Simulation summary

Within PBEsol on HSE06 geometries, Mg on Si's site next to interstitial Cu in α-quartz SiO2 (P3221) (charge +2, spin 3/2, about C1 symmetry, nucleus: Cu with 3 O at 1.85 to 1.94 Å, part of the defect, 3.95 Å from the atom with the most spin) (remark: not checked against measurements) is found to have a ⁶³Cu quadrupole coupling constant C$_{Q}$ of 50.5 MHz.

An O atom (bonded to 2 In and 2 Zn; 3.25 Å from the defect) at interstitial H (charge +1; as a hydroxyl; nearest metals In at 2.5 Å, Ga at 2.6 Å, Zn at 2.6 Å, In at 2.6 Å and In at 2.7 Å) in amorphous InGaZnO_x (In/Ga/Zn molar ratio 3/1/1) was studied in LAK on r2SCAN geometries (remark: such values missed their lab check; a learned potential made the glass), where its ¹⁷O quadrupolar coupling constant C_Q equals 2.27 MHz.

Within PBE0-D3(BJ)//ωB97X-D3(BJ), the product complex of the gas-phase reaction Ru(C2H5)Cp(CO)2 + SiH(OSiH3)3 → RuH(C2H5)(CO)2 + Si(OSiH3)3(cyclo[CHCHCHCHCH]) (singlet; second reactant: a molecular model of a hydride; surface modeled: silica) (remark: not checked against measurements) is found to have a H − H(separated reactants) at 298 K of 68.0 kJ/mol.

Within r2SCAN+rVV10, a SrNbO$_{3}$/t-KNbO$_{3}$ (P4mm)/SrNbO$_{3}$ (001) junction with NbO$_{2}$-terminated electrodes at zero bias (short circuit) (17 cation planes thick, ending in KO, cubic perovskite SrNbO3 strained to fit the film, started as one domain, polarity named as it started) (remark: not checked against measurements; the film split into two opposed domains, so its polarization and field are only means; carriers spilled into the film in r2SCAN+rVV10, so barriers and fields reflect a pinned band edge, not the interface) is found to have a thickness-direction zero-field polarization of the structure midway through the film of 8.4 μC/cm².